Simulation summary

La3Rh6Ir3SiB5 [P-62m]
functional: r2SCAN
ΔE_f: -0.73 eV/atom

AlKSb₄ [No. 62]
functional: r²SCAN+rVV10
ΔE_f: -0.30 eV/atom

W₂CuLaO₈ [No. 2]
functional: r2SCAN
ΔE_f: -2.47 eV/atom

FeSi2 [P4/mmm]
functional: r2SCAN
ΔE_f: -0.21 eV/atom
lab value: formation enthalpy -77.8 kJ/mol, or -0.269 eV/atom (tetragonal)

KVTeO6 [Ima2]
functional: r²SCAN+U
ΔE_f: -1.85 eV/atom

In₅SbTe₄ [No. 139]
functional: r²SCAN+rVV10
ΔE_f: -0.34 eV/atom

Ba₂Si₃O₁₂Te₂ [No. 198]
functional: r2SCAN
ΔE_f: -2.48 eV/atom

GaZn₂CuS₄ [No. 17]
functional: r2SCAN
ΔE_f: -0.84 eV/atom